1. Zr6WPt intermetallic (I4/mmm): HSE volume per atom 21 Å³ per atom
2. strontium iridium rhodium nitride (Sr2IrRhN2) (Pmmm): vdW-DF volume per atom 19 Å³ per atom
3. ScPdCu4 (F-43m): HSEsol volume per atom 13 Å³ per atom
4. cesium potassium sodium fluoride (Cs2KNa3F6) (C2): GGA-PBEsol volume per atom 19 Å³ per atom
5. cesium carbide (CsC) (Immm): DFT-LDA volume per atom 31 Å³ per atom
6. titanium tantalum carbide (TiTa2C2) (Immm): r2SCAN+D3(BJ) volume per atom 13 Å³ per atom
7. magnesium gallium germanide (MgGa2Ge2) (I4/mmm): HSE volume per atom 21 Å³ per atom
8. sodium lithium zinc selenide (NaLiZnSe2) (Cm): PET-OMAD-S+D3(BJ) (machine-learned potential) volume per atom 19 Å³ per atom
9. GeSi11 (Pmm2): GGA-PBEsol volume per atom 20 Å³ per atom
10. BaRh2Sn intermetallic (R-3m), -1.5% strain applied along the [0001] axis: PET-OMAD-S (machine-learned potential) volume per atom 24 Å³ per atom
11. MgGeAs2 (I-42d): DFT-LDA volume per atom 24 Å³ per atom
12. Ti6AgSn2 (P-62m): optB86b-vdW volume per atom 18 Å³ per atom